{"compound": "NiSi(010) (clean surface, Pnma indexing, b = shortest axis)", "system": "surface Ni atom (bonded to 4 Si, and to 2 C of the adsorbate; 0.2 Å above the adsorbate-free surface's top heavy atom) beside intact adsorbed aniline, coverage 0.89 per nm²", "method": "r2SCAN+rVV10", "remark": "the thin slab distorts; the surface is metastable, as it has a lower form", "d_min(Ni–Si) [Å]": 2.25, "longest Ni–Si bond length [Å]": 2.36, "d_min(Ni_surf–C_ads) [Å]": 2.11, "longest Ni–C(ads) bond length [Å]": 2.21}